{"formula": "pair of neutral He and Ge atoms in vacuum", "case": "lowest electronic state found, relative to the separate atoms", "xc": "scalar-relativistic PBE0", "remark": "not checked against measurements", "E_int at R = 1.3 Å [eV]": 3.385, "E_int at R = 1.4 Å [eV]": 2.254, "E_int at R = 1.5 Å [eV]": 1.517, "E_int at R = 1.6 Å [eV]": 1.028, "E_int at R = 1.8 Å [eV]": 0.470, "E_int at R = 2 Å [eV]": 0.206}
{"formula": "an O vacancy with added H near the interface of amorphous Al2O3 on amorphous In3GaZn2O8", "case": "0.4 Å into the amorphous Al2O3 from interface 2", "xc": "hybrid DFT (HSE06)", "remark": "one site in one model; the passivant doesn't stay bonded at the defect; this method missed its lab check", "isotropic HFCC (27Al) of the atom with the largest spin population, charge state +2 [MHz]": 408.1}
{"formula": "amorphous oxide of In and Ga in the atomic ratio 1:1", "case": "O atom (bonded to 3 In; 3.66 Å from the defect) at an O vacancy (charge +2; the missing O was bonded to 2 In and 1 Ga; nearest metals In at 2.1 Å, In at 2.4 Å, Ga at 2.6 Å, Ga at 3.6 Å and In at 3.7 Å)", "xc": "DFT (r2SCAN)", "remark": "not checked against measurements; a learned potential made the glass; includes a lasting rearrangement of the glass; without the cell's charged background, about 0.2 eV higher per unit of positive charge; with the core hole its sign may differ", "O 1s binding energy shift in the initial-state approximation, relative to the O mean in the pristine film [eV]": -0.18, "ΔEB(O 1s, initial state) with respect to the same site in the defect-free cell [eV]": -0.21}
{"formula": "gas-phase dissociative electron attachment e⁻ + InH2(OSiMe3) → InH(OSiMe3)⁻ + H", "xc": "CCSD(T)//ωB97X-D3(BJ)", "remark": "not checked against measurements", "thermodynamic threshold energy at 0 K [eV]": 0.83}
{"formula": "a-In–Ga–Zn–O with cation ratio In:Ga:Zn = 1:4:1", "case": "O atom (bonded to 1 In, 2 Ga and 1 Zn; 2.81 Å from the defect) at interstitial H (charge -1; as a hydroxyl; nearest metals Ga at 2.4 Å, Ga at 2.5 Å, In at 2.6 Å, Ga at 2.7 Å and In at 2.9 Å)", "xc": "DFT (r2SCAN)", "remark": "such values missed their lab check; a learned potential made the glass; metals trap two of the electrons, and in HSE06 such forms are almost never as stable as charge +1; includes a lasting rearrangement of the glass; the sign means little, as η is near 1", "NQCC C_Q for ¹⁷O [MHz]": 3.31, "quadrupole asymmetry parameter η": 0.95}
{"formula": "free-standing h-BN monolayer with an Pt adatom", "xc": "rev-vdW-DF2", "remark": "the conduction band edge is a weakly bound state; such values missed their lab check", "E_CBM - E(+/0) [eV]": 4.83, "E_CBM - E(0/-) [eV]": 1.17}
{"formula": "a-SiO_x with x = 1.5 (simulation cell: Si44O66)", "case": "reaction Si-O + HF → Si-F + H-O of one molecule with one Si-O bond, at one 1.66 Å bond picked for a low transition state, with the attacked Si bonded to 3 O and 1 Si, and the leaving O to 2 Si at an angle of 121° to the bond, in the product", "xc": "r2SCAN+rVV10", "remark": "the glass is a bond-switching model", "QTAIM charge of the attacked Si center [e]": 2.03, "atoms-in-molecules (AIM) net charge of the leaving oxygen [e]": -1.46, "QTAIM charge of the molecule's F atom [e]": -0.87, "QTAIM charge of the transferred H atom [e]": 0.67}
{"formula": "reaction MoBr4(g) + N2H4(g) → Mo(s) + N2(g) + 4 HBr(g)", "xc": "r2SCAN+rVV10//rev-vdW-DF2", "remark": "this method missed its lab check, putting depositions too far uphill", "ΔE_elec of reaction [eV]": 1.16, "ΔG_rxn (200 °C, each gas at 1 bar) [eV]": -1.15, "ΔG_rxn (300 °C, each gas at 1 bar) [eV]": -1.53, "ΔG_rxn (400 °C, each gas at 1 bar) [eV]": -1.90}